Calculated properties

formula & space group & case & functional & remark & result \\
\hline
bare Cu(111) & - & surface Cu atom (bonded to 9 Cu, and to Cl of the adsorbate; level with the adsorbate-free surface's top heavy atom; one of 9 alike) beside reacted SbCl3 (split into Sb (on Cu) and 3 × Cl (on Cu)), coverage 1.14 per nm² & r2SCAN ΔSCF on r2SCAN+rVV10 geometries & its lab check passed, but had no case like this; other products may be lower & Cu 2p3/2 core-level binding energy (CLBE, Fermi-level reference, aligned to one measured peak) 932.65 eV; XPS chemical shift of Cu 2p3/2 from the substrate component -0.15 eV; Cu 2p3/2 initial-state shift vs. the substrate line -0.35 eV; Cu 2p3/2 final-state shift vs. the substrate line 0.20 eV \\
the gas-phase ion-pair formation e⁻ + Zr(SH) → Zr⁺ + SH⁻ + e⁻ & - & - & PBE0-D3(BJ)//ωB97X-D3(BJ) & not checked against measurements; a ground state's spin is unsure; an atom's spin-orbit lowering may be too small; the neutral has a lower form & thermodynamic threshold (T = 0 K) 7.99 eV \\
NaPb3 & Pm-3m & r2SCAN structure & r2SCAN + Boltzmann transport with a constant relaxation time & this method missed its lab check on Hall coefficients for a constant mean free path & ordinary low-field Hall coefficient R$_{H}$ at 295 K (negative for electrons) -1.04 ×10⁻¹⁰ m³/C \\
m-zirconium oxide & - & oxygen divacancy, charge +1, spin 1/2, on the O site with 4 Zr at a mean 2.21 Å and the O site with 3 Zr at a mean 2.09 Å, about C1 symmetry, nucleus: Zr with 7 O at 2.06 to 2.27 Å, 3.41 Å from the atom with the most spin & DD-PBE0 on HSE06 geometries & hardly checked against measurements for such a metal; the orbital term is left out, and may be large; the isotropic part lacks core polarization & ⁹¹Zr dipolar hyperfine term T (A∥ = a$_{iso}$ + 2T) -0.38 MHz \\
surface reaction RhH(PF$_{3}$)$_{4}$* → Rh(PF$_{3}$)$_{4}$* + H* on the Si-terminated MnP-type RhSi(011) surface (axes b < a < c) & - & - & RPBE//rev-vdW-DF2 & this method puts whole depositions too far uphill & reaction energy relative to isolated adsorbed species, without coadsorbate interactions 0.35 eV \\
bare W(110) & - & hexafluoroacetylacetone (enol) adsorbed, 1.13 nm² cell, gas at 10 Pa & transition-state theory on r2SCAN+rVV10 & - & base-10 logarithm of the equilibrium fractional coverage of the intact adsorbate at 250 °C, without reactions 0.0 \\
Nb,N-codoped monoclinic ZrO$_{2}$ (P21/c) with Nb on 12.5% of cation sites and N on 6.25% of anion sites & - & zero pressure, one Zr$_{28}$Nb$_{4}$O$_{60}$N$_{4}$ SQS & HSE06 hybrid DFT & not checked against measurements & mean high-frequency relative permittivity 4.89 \\
inward diffusion of B at the ferromagnetic Co(0001) surface & - & 2.1 × 10¹⁴ B atoms/cm², migration from the most favorable site no deeper than 2.15 Å to the most favorable one 2.15–4.3 Å deep & r2SCAN+rVV10 on rescaled rev-vdW-DF2 geometries & not checked against measurements; a lower route may have been missed & ZPE-uncorrected overall barrier 2.01 eV \\